HSE06 on r2SCAN geometries gives an O atom (bonded to 1 Ga and 3 Zn; to 2 Ga and 3 Zn without the defect; 2.38 Å from the defect) at an O vacancy holding one H (charge -1; as H on metal; the missing O was bonded to 2 Ga and 2 Zn; nearest metals Ga at 1.6 Å, Ga at 2.1 Å, Zn at 2.4 Å, Zn at 3.3 Å and Zn at 3.4 Å) in amorphous GaZnO_x (Ga/Zn = 2/1) (remark: such values missed their lab check; a learned potential made the glass; metals trap two of the electrons; includes a lasting rearrangement of the glass) a quadrupole coupling C_Q of ¹⁷O of -1.65 MHz.
HSE06 on r2SCAN geometries gives an O atom (bonded to 1 In and 2 Ga at 1.82 to 2.12 Å) in amorphous In-Ga oxide (In:Ga = 1:5) (defect-free, quenched sample 5) (remark: such values missed their lab check; a learned potential made the glass) a quadrupole coupling C_Q of ¹⁷O of 3.66 MHz.
r2SCAN meta-GGA predicts that an O atom (bonded to 3 In and 1 Ga; 2.61 Å from the defect) at an O vacancy with one H 3.3 Å away (charge -1; as H on metal; the missing O was bonded to 2 Ga and 1 Zn; the metals nearest to the vacant site are Ga at 1.6 Å, In at 2.0 Å, Ga at 2.2 Å, Zn at 3.3 Å and In at 3.7 Å) in amorphous In-Ga-Zn-O (In:Ga:Zn = 10:1:1) (remark: such values missed their lab check; a learned potential made the glass; it may ionize in a larger cell; metals trap two of the electrons, and in HSE06 such forms are almost never as stable as charge +1; includes a lasting rearrangement of the glass) has a quadrupole coupling C_Q of ¹⁷O of -3.82 MHz and a field-gradient asymmetry η of 0.80.
r2SCAN meta-GGA gives an O atom (bonded to 4 Zn; 3.88 Å from the defect) at interstitial H (charge +1; as a hydroxyl; nearest metals Zn at 2.3 Å, Zn at 2.4 Å, Ga at 2.6 Å, Zn at 2.7 Å and Zn at 3.1 Å) in amorphous GaZnO_x (Ga/Zn = 1/2) (remark: such values missed their lab check; a learned potential made the glass; includes a lasting rearrangement of the glass) a quadrupole coupling C_Q of ¹⁷O of -2.67 MHz and a field-gradient asymmetry η of 0.39.
HSE06 on r2SCAN geometries predicts that an O atom (bonded to 4 Zn; 3.19 Å from the defect) at interstitial H (charge -1; as a hydroxyl; nearest metals Zn at 2.4 Å, Zn at 2.4 Å, Zn at 2.6 Å, Zn at 2.8 Å and In at 2.9 Å) in amorphous InZnO_x (In/Zn = 1/5) (remark: such values missed their lab check; a learned potential made the glass; it may ionize in a larger cell; metals trap two of the electrons, and in HSE06 such forms are almost never as stable as charge +1) has a quadrupole coupling C_Q of ¹⁷O of -1.82 MHz.
r2SCAN meta-GGA gives an O atom (bonded to 3 In and 1 Zn at 2.02 to 2.31 Å) in amorphous In-Ga-Zn oxide (In:Ga:Zn = 2:1:2) (defect-free, quenched sample 6) (remark: such values missed their lab check; a learned potential made the glass) a quadrupole coupling C_Q of ¹⁷O of -2.43 MHz and a field-gradient asymmetry η of 0.36.
HSE06 on r2SCAN geometries gives an O atom (bonded to 3 In and 1 Ga; 2.96 Å from the defect) at an O vacancy (charge 0; the missing O was bonded to 1 In, 2 Ga and 1 Zn; nearest metals Ga at 1.6 Å, Ga at 1.6 Å, In at 2.2 Å, Zn at 2.4 Å and In at 3.7 Å) in amorphous In-Ga-Zn-O (In:Ga:Zn = 2:1:1) (remark: such values missed their lab check; a learned potential made the glass) a quadrupole coupling C_Q of ¹⁷O of -1.47 MHz.
LAK on r2SCAN geometries predicts that an O atom (bonded to 3 Ga; 3.17 Å from the defect) at an O vacancy holding two H (charge +2; as one H on metal and a hydroxyl; the missing O was bonded to 2 Ga and 1 Zn; nearest metals Ga at 1.9 Å, Ga at 2.2 Å, Zn at 2.6 Å, Ga at 3.0 Å and Ga at 3.6 Å) in amorphous In-Ga-Zn-O (In:Ga:Zn = 1:4:1) (remark: such values missed their lab check; a learned potential made the glass) has a quadrupole coupling C_Q of ¹⁷O of 4.45 MHz.
LAK on r2SCAN geometries gives an O atom (bonded to 2 In and 2 Zn; 3.41 Å from the defect) at an O vacancy with one H 2.9 Å away (charge -1; as H on metal; the missing O was bonded to 4 Zn; the metals nearest to the vacant site are Zn at 1.5 Å, Zn at 1.6 Å, Zn at 1.8 Å, Zn at 2.3 Å and Zn at 3.2 Å) in amorphous In-Zn oxide (In:Zn = 1:2) (remark: such values missed their lab check; a learned potential made the glass; it may ionize in a larger cell; metals trap two of the electrons, and in HSE06 such forms are almost never as stable as charge +1) a quadrupole coupling C_Q of ¹⁷O of 1.71 MHz.
LAK on r2SCAN geometries gives an O atom (bonded to 2 In and 2 Ga; to 2 In and 1 Ga without the defect; 3.14 Å from the defect) at interstitial H (charge -1; as a hydroxyl; nearest metals Ga at 2.4 Å, In at 2.5 Å, In at 2.7 Å, In at 2.7 Å and In at 2.8 Å) in amorphous In-Ga oxide (In:Ga = 2:1) (remark: such values missed their lab check; a learned potential made the glass; metals trap two of the electrons, and in HSE06 such forms are almost never as stable as charge +1; the sign means little, as η is near 1) a quadrupole coupling C_Q of ¹⁷O of 3.21 MHz.
r2SCAN meta-GGA gives an O atom (bonded to 3 In and 1 Zn; 3.23 Å from the defect) at an O vacancy (charge 0; the missing O was bonded to 1 In and 2 Ga; nearest metals In at 1.6 Å, Ga at 1.8 Å, Ga at 2.1 Å, In at 2.9 Å and In at 3.6 Å) in amorphous In-Ga-Zn oxide (In:Ga:Zn = 2:3:1) (remark: such values missed their lab check; a learned potential made the glass) a quadrupole coupling C_Q of ¹⁷O of -1.53 MHz and a field-gradient asymmetry η of 0.72.
r2SCAN meta-GGA predicts that an O atom (bonded to 2 Ga and 1 Zn; to 3 Ga and 1 Zn without the defect; 3.97 Å from the defect) at an O vacancy (charge 0; the missing O was bonded to 3 Ga; nearest metals Ga at 1.5 Å, Ga at 1.7 Å, Ga at 2.4 Å, Ga at 3.1 Å and Ga at 3.4 Å) in amorphous GaZnO_x (Ga/Zn = 5/1) (remark: such values missed their lab check; a learned potential made the glass) has a quadrupole coupling C_Q of ¹⁷O of 2.05 MHz and a field-gradient asymmetry η of 0.53.
r2SCAN meta-GGA predicts that an O atom (bonded to 4 In; 3.50 Å from the defect) at an O vacancy (charge 0; the missing O was bonded to 4 In; nearest metals In at 1.9 Å, In at 2.0 Å, In at 2.4 Å, In at 2.5 Å and In at 3.6 Å) in amorphous In2O3 (remark: such values missed their lab check; a learned potential made the glass; it may ionize in a larger cell) has a quadrupole coupling C_Q of ¹⁷O of -2.85 MHz and a field-gradient asymmetry η of 0.66.
HSE06 on r2SCAN geometries predicts that an O atom (bonded to 4 Zn at 1.93 to 2.04 Å) (the lower in coupling of 2 such) in amorphous In-Ga-Zn oxide (In:Ga:Zn = 1:3:6) (defect-free, quenched sample 6) (remark: such values missed their lab check; a learned potential made the glass) has a quadrupole coupling C_Q of ¹⁷O of 0.93 MHz.
LAK on r2SCAN geometries gives an O atom (bonded to 2 In and 2 Zn; 2.88 Å from the defect) at an O vacancy holding one H (charge -1; as H on metal; the missing O was bonded to 1 In, 1 Ga and 1 Zn; nearest metals Zn at 1.7 Å, Ga at 1.7 Å, In at 2.3 Å, In at 2.8 Å and Zn at 3.2 Å) in amorphous In-Ga-Zn-O (In:Ga:Zn = 2:1:3) (remark: such values missed their lab check; a learned potential made the glass; it may ionize in a larger cell; metals trap two of the electrons, and in HSE06 such forms are almost never as stable as charge +1; the sign means little, as η is near 1) a quadrupole coupling C_Q of ¹⁷O of -2.37 MHz.
LAK on r2SCAN geometries predicts that an O atom (bonded to 4 In; 3.73 Å from the defect) at an O vacancy holding two H (charge 0; as two H on metals; the missing O was bonded to 1 In and 2 Ga; nearest metals Ga at 2.1 Å, In at 2.1 Å, Ga at 2.4 Å, Ga at 3.2 Å and In at 3.7 Å) in amorphous In-Ga-Zn-O (In:Ga:Zn = 3:2:1) (remark: such values missed their lab check; a learned potential made the glass; the sign means little, as η is near 1) has a quadrupole coupling C_Q of ¹⁷O of -2.52 MHz.
r2SCAN meta-GGA gives an O atom (bonded to 2 Ga and 1 Zn; 3.19 Å from the defect) at interstitial H (charge +1; as a hydroxyl; nearest metals Zn at 2.4 Å, Ga at 2.4 Å, Zn at 2.4 Å, Ga at 2.6 Å and Zn at 3.0 Å) in amorphous GaZnO_x (Ga/Zn = 1/1) (remark: such values missed their lab check; a learned potential made the glass) a quadrupole coupling C_Q of ¹⁷O of 4.74 MHz and a field-gradient asymmetry η of 0.13.
LAK on r2SCAN geometries gives an O atom (bonded to 1 In and 2 Ga; 3.99 Å from the defect) at an O vacancy with one H 4.3 Å away (charge +1; as H on metal; the missing O was bonded to 1 In and 2 Ga; the metals nearest to the vacant site are Ga at 1.9 Å, In at 2.0 Å, Ga at 2.3 Å, In at 2.9 Å and Ga at 3.5 Å) in amorphous InGaO_x (In/Ga = 1/2) (remark: such values missed their lab check; a learned potential made the glass) a quadrupole coupling C_Q of ¹⁷O of 3.62 MHz.
r2SCAN meta-GGA gives an O atom (bonded to 1 In and 2 Ga; 2.65 Å from the defect) at interstitial H (charge +1; as a hydroxyl; nearest metals In at 2.5 Å, Ga at 2.5 Å, Ga at 2.7 Å, Ga at 3.1 Å and Ga at 3.1 Å) in amorphous InGaO_x (In/Ga = 1/1) (remark: such values missed their lab check; a learned potential made the glass; includes a lasting rearrangement of the glass) a quadrupole coupling C_Q of ¹⁷O of 4.87 MHz and a field-gradient asymmetry η of 0.33.
r2SCAN meta-GGA predicts that an O atom (bonded to 4 Zn at 1.94 to 2.16 Å) in amorphous GaZnO_x (Ga/Zn = 1/5) (defect-free quenched configuration #6) (remark: such values missed their lab check; a learned potential made the glass) has a quadrupole coupling C_Q of ¹⁷O of 3.61 MHz and a field-gradient asymmetry η of 0.08.
LAK on r2SCAN geometries gives an O atom (bonded to 2 In and 2 Zn; to 1 In and 3 Zn without the defect; 3.60 Å from the defect) at interstitial H (charge -1; as a hydroxyl; nearest metals In at 2.2 Å, In at 2.5 Å, Zn at 2.5 Å, In at 2.9 Å and Zn at 3.2 Å) in amorphous InZnO_x (In/Zn = 2/1) (remark: such values missed their lab check; a learned potential made the glass; it may ionize in a larger cell; metals trap two of the electrons, and in HSE06 such forms are almost never as stable as charge +1) a quadrupole coupling C_Q of ¹⁷O of -2.76 MHz.
LAK on r2SCAN geometries gives an O atom (bonded to 2 Ga and 1 Zn; 2.95 Å from the defect) at interstitial H (charge +1; as a hydroxyl; nearest metals Ga at 2.5 Å, In at 2.7 Å, In at 3.0 Å, Zn at 3.0 Å and Ga at 3.1 Å) in amorphous In-Ga-Zn-O (In:Ga:Zn = 1:2:1) (remark: such values missed their lab check; a learned potential made the glass) a quadrupole coupling C_Q of ¹⁷O of 4.58 MHz.
r2SCAN meta-GGA gives an O atom (bonded to 2 In and 1 Zn; 3.50 Å from the defect) at an O vacancy (charge +2; the missing O was bonded to 2 In, 1 Ga and 1 Zn; nearest metals Zn at 2.3 Å, In at 2.5 Å, In at 2.7 Å, Ga at 2.9 Å and In at 3.1 Å) in amorphous In-Ga-Zn oxide (In:Ga:Zn = 3:1:1) (remark: such values missed their lab check; a learned potential made the glass; the sign means little, as η is near 1) a quadrupole coupling C_Q of ¹⁷O of 3.52 MHz and a field-gradient asymmetry η of 0.95.
HSE06 on r2SCAN geometries gives an O atom (bonded to 1 In and 3 Zn; 2.94 Å from the defect) at an O vacancy (charge +2; the missing O was bonded to 2 In and 1 Zn; nearest metals In at 2.3 Å, Zn at 2.4 Å, In at 2.6 Å, Zn at 2.9 Å and In at 3.1 Å) in amorphous In-Ga-Zn-O (In:Ga:Zn = 4:1:1) (remark: such values missed their lab check; a learned potential made the glass) a quadrupole coupling C_Q of ¹⁷O of -0.97 MHz.